First-principles data

Compound, Symmetry, Functional, Ba 5p orbital occupancy per atom, Band center ε_5p − E_VBM of occupied Ba states [eV], C 2p orbital occupancy per atom, Band center ε_2p − E_VBM of occupied C states [eV], O 2p orbital occupancy per atom, Band center ε_2p − E_VBM of occupied O states [eV]
BaMg(CO3)2, R-3c, r2SCAN meta-GGA, 6.0, -10.80, 1.4, -6.15, 4.9, -3.33